Computed values

When an In atom (bonded to 5 O; to 6 O without the defect; 2.42 Å from the defect) at an O vacancy (charge +2; the missing O was bonded to 1 In, 1 Ga and 2 Zn; nearest metals Ga at 2.0 Å, Zn at 2.1 Å, Zn at 2.2 Å, In at 2.4 Å and Ga at 3.5 Å) in InGaZnO4 (amorphous) is calculated with LAK on r2SCAN geometries (remark: such values missed their lab check, which had only other elements; a learned potential made the glass), the quadrupole coupling C_Q of ¹¹⁵In is 246 MHz.
We ran rev-vdW-DF2 on I loss from SiClI2* to give SiClI* and I* on Si-terminated C49-TiSi2(021) (a axis shortest, b axis longest) (remark: this method missed its lab check; the surface itself rearranges; an adsorbate has partly split; the barrier may be far too high, as the path may not begin at the reactant's lowest pose) and found that its activation barrier from the adsorbed reactant is 0.52 eV.
When the reaction Ru(tmm)(CO)3 → Ru(tmm)(CO)2* + CO* (Ru(tmm)(CO)3 = tricarbonyl(trimethylenemethane)ruthenium) at a full inhibitor layer of 1,3-dimethylimidazol-2-ylidene (bound by IMe → C5H7N2* + ½ H2; 3.4 per nm²), less one molecule per cell, on bare Cu(111) (1.48 nm² cell, gas at 10 Pa) is calculated with transition-state theory on optB88-vdW//r2SCAN+rVV10 (remark: not checked against measurements; the inhibitors move aside, over an unknown barrier; with estimated vibrations), the Arrhenius activation energy of the reaction from the adsorbed state (250 °C) is 1.44 eV, the log10 of the rate constant of the reaction from the adsorbed state in s⁻¹ (250 °C) is -0.9, the log10 of the reverse rate constant in s⁻¹ (250 °C) is 6.1 and the log10 of the forward rate per site in s⁻¹, ignoring the reverse reaction (250 °C) is -8.8.
When a coherent epitaxial Zn film on Au(111) is calculated with r2SCAN+rVV10 (remark: this method missed its lab check on wetting), the energy per atom to add monolayer 1 from the unstrained bulk metal (negative if it wets) is -0.08 eV, the energy per atom to add monolayer 2 from the unstrained bulk metal is -0.03 eV, the energy per atom to add monolayer 3 from the unstrained bulk metal is -0.01 eV, the change in surface energy from the first monolayer, against the bulk metal is -0.17 J/m², the binding energy per atom of the first monolayer against free atoms (positive if bound) is 1.76 eV and the energy per atom to bury the first monolayer under the substrate's top layer is -0.28 eV.
When an isolated neutral Ti–Hg atom pair (energies in the center-of-mass system, classical scattering by the repulsive branch of the lowest state identified) is calculated with scalar-relativistic ωB97M-V (remark: not checked against measurements), the momentum-transfer cross section (at 100 eV) is 4.62 Å², the momentum-transfer cross section (at 300 eV) is 2.86 Å², the momentum-transfer cross section (at 1000 eV) is 1.59 Å² and the momentum-transfer cross section (at 3000 eV) is 0.853 Å².
We ran ωB97M-V/C-PCM//B3LYP-D4 on the aqueous-phase silicon–germanium bond oxidation of Si(OSiH3)3-GeH3 (a model cluster for SiGe covered by its native oxide) with H2O2 as the oxidant (3 further explicit waters, etchant at 1 mol/L, a second alternative to the lowest path found, one-step oxidation) (remark: this method missed its lab check; ωB97M-V's barriers for Ge and SiGe are far above those from measured etch rates) and found that its Gibbs energy barrier at 25 °C (largest rise from the reactants or any minimum reached first) is 122.3 kJ/mol.
When the gas-phase dissociation CuCl(C2H4) → Cu(C2H4) + Cl is calculated with CCSD(T)//ωB97X-D3(BJ) (remark: not checked against measurements), the bond dissociation energy at 0 K is 5.27 eV.
When the reaction of HBr with GaCl2(H2O)–PH2 (model compound for GaP) that cleaves the Ga–P linkage in aqueous solution (3 additional explicit water molecules, 1 M preassociated etchant, incoming ligand binds to the metal first) is calculated with r2SCAN-D4/SMD//B3LYP-D4 (remark: this method missed its lab check; the metal has fewer neighbors than in many solids, so may react far more easily than its film; the metal may hold too few waters; ωB97M-V's barriers on metals are below measured ones), the Gibbs energy barrier at 25 °C (largest rise from the reactants or any minimum reached first) is 26.2 kJ/mol and the log10 of the Eyring rate per bond in s⁻¹ (25 °C, 1 mol/L of preassociated etchant) is 8.2.
When the reaction SiH2Cl2(g) → SiHCl2* + H* (dissociative adsorption; SiHCl2 goes to the C atom and H to the Si atom) at the two atoms of one dimer (bare Si and bare C) on 2×1 reconstruction of the clean Si(001) surface (slab model with a 2.36 nm² lateral cell) is calculated with r2SCAN+rVV10 (remark: this method missed its lab check on barriers), the activation barrier (from the adsorbed state) is 0.23 eV, the transition-state energy (relative to the separated reactants) is -0.28 eV, the reverse barrier is 2.31 eV and the overall barrier (largest rise from any state to a later one) is 0.23 eV.
We ran transition-state theory on rev-vdW-DF2//r2SCAN+rVV10 on the reaction Mo(C6H6)2 → Mo(C6H6)* + C6H6 on amorphous Ta2O5 with 4.7 OH/nm² (1.27 nm² supercell, gas pressure 10 Pa) (remark: this method missed its lab check on sticking probabilities; a lower path may exist; a structure isn't fully relaxed; one patch of a glass that a learned potential made; the products lie above the transition state; the slab has a lower form; with estimated vibrations) and found that its log10 of the rate constant of the reaction from the adsorbed state in s⁻¹ (250 °C) is -4.8.
When the reaction MoCp2Cl2* + Si(CH3)3* → MoCp2Cl* + SiCl(CH3)3* on Mo(110) is calculated with rev-vdW-DF2 (remark: this method missed its lab check; the barrier may be far too high, as the path may not begin at the reactant's lowest pose), the activation barrier from the separately adsorbed reactants is 2.84 eV.
We ran rev-vdW-DF2 on Ga in place of one Ta atom 1.3 Å below the Al-terminated Al3Ta(110) surface (Ga relaxes off the site) (remark: this method missed its lab check on pure metals) and found that its substitution energy (Ga taken from gaseous GaH3 minus 3/2 H2, Ta returned to solid Ta) is -0.11 eV and its segregation energy (from the like site 4.0 Å deep, negative if this site is favored) is -0.54 eV.
We ran HSE06-D3//r2SCAN+rVV10 on XeF2 at the β-Si3N4(0001) surface with F and NH densities of 6.0 and 6.0 per nm² (adsorbed without dissociation, 0.67/nm²) (remark: not checked against measurements; at best metastable, as a reacted form is lower in r2SCAN+rVV10) and found that its adsorption energy (negative if bound) is -0.41 eV.
When the reaction CBr2I(g) + e⁻ → CBrI⁺(g) + Br⁻(g) + e⁻ is calculated with CCSD(T)//ωB97X-D3(BJ) (remark: not checked against measurements), the thermochemical threshold energy at 0 K is 7.51 eV.
We ran HSE06 (partly with r2SCAN force constants) + T-matrix and Boltzmann transport on Ti_Al in AlN (defects of charge +1 at 1×10²⁰ cm⁻³, no scattering by free electrons or holes, mean over crystal directions) (remark: the same calculation in r2SCAN missed its lab check on dopants that give free carriers; the defect's scattering is probably a little low) and found that its lattice thermal conductivity at 200 K is 382 W/(m K), its lattice thermal conductivity at 400 K is 165 W/(m K) and its lattice thermal conductivity at 600 K is 107 W/(m K).
We ran DFT (LDA) on rutile-type TiO2 with 1 Zr substituted for Ti per 8 formula units ((110) film at -2% biaxial strain, space group Imm2, the ideal rutile cell's axes a ≤ b) (remark: not checked against measurements; for one orientation of the dopants; undoped rutile TiO2 comes out much too soft; includes local shifts around the defects) and found that its mean polar displacement of Ti along a is 0.016 Å, its mean polar displacement of Ti along b is 0.016 Å and its mean polar displacement of Ti along c is 0.000 Å.